## Ga4Ag4Ba3 (Immm)
r2SCAN meta-GGA results
density ρ: 6.33 g cm⁻³
ΔE vs. competing phases: 89 meV per atom
energy of cohesion: 2.94 eV atom⁻¹
total DOS at the Fermi energy: 0.65 per eV per atom

## ordered Ba0.625Ca0.375HfO3 (Pmm2), temperature: 300
Boltzmann equation in PET-MAD, on a structure that the potential relaxed and DFT didn't results
relative coherence contribution to the lattice thermal conductivity at room temperature (BTE, machine-learned potential): 43.25 %
relative contribution of four-phonon processes to the scattering of heat-carrying modes at room temperature, from the Boltzmann transport equation with a machine-learned potential: 8.7 %
phonon mean-free-path at a normalised accumulated thermal conductivity of 0.5 at room temperature (Peierls–Boltzmann equation, ML interatomic potential): 5.5 nm
BTE-calculated a-axis lattice thermal conductivity κL at room temperature using a machine learning potential (MLP): 2.00 W m⁻¹ K⁻¹
lattice thermal conductivity along the b axis at room temperature from the Boltzmann transport equation with a machine-learning potential: 1.87 W m⁻¹ K⁻¹
c-axis κ_lat at room temperature from Boltzmann transport with a machine-learned force field: 2.10 W m⁻¹ K⁻¹

## Li2WN2 (R3m)
r2SCAN meta-GGA results
ΔHf: -0.80 eV atom⁻¹

## dysprosium borate (R-3c), temperature: 300
Boltzmann equation in r2SCAN results
directionally averaged lattice thermal conductivity κL at room temperature from the r2SCAN phonon BTE: 4.44 W m⁻¹ K⁻¹
minimum over directions of the r2SCAN lattice thermal conductivity (LTC) at room temperature: 4.40 W m⁻¹ K⁻¹
lattice thermal conductivity anisotropy ratio κ_max/κ_min at room temperature (BTE, r2SCAN): 1.04
mean relative phonon linewidth at room temperature (BTE, r2SCAN): 2.60 %
Wigner coherence term as a fraction of the total lattice thermal conductivity at room temperature (r2SCAN, Boltzmann transport): 7.00 %